DFT results

Q: What does HSE06 hybrid DFT give for O vacancy near the amorphous Al2O3/amorphous InGaZn4O7 interface (0.7 Å into the amorphous Al2O3 from interface 1, at a site bonded to 2 Al + 1 Zn) (remark: one site in one model; one charge is only metastable; includes a wider rearrangement of the stack; not converged with the cell's size; a lower structure may be missing; this method missed its lab check)?
A: The +2/+1 trap level above the valence band edge of amorphous InGaZn4O7 is 3.93 eV, the EC − Et (+2/+1, a-InGaZn4O7) is -1.46 eV, the +2/+1 trap level above the valence band edge of amorphous Al2O3 is 3.83 eV, the EC − Et (+2/+1, a-Al2O3) is 1.61 eV, the +2/0 trap level above the valence band edge of amorphous InGaZn4O7 is 3.21 eV and the EC − Et (+2/0, a-InGaZn4O7) is -0.73 eV.

Task: estimate the HISS result for N-decorated O vacancy near the interface of amorphous HfO2 on amorphous InGaZn4O7 (0.6 Å into the amorphous InGaZn4O7 from interface 1) (remark: one site in one model; its depth differs with its charge; the same calculation in HSE06 missed its lab check).
Answer: +2/+1 trap level above the valence band edge of amorphous InGaZn4O7 2.23 eV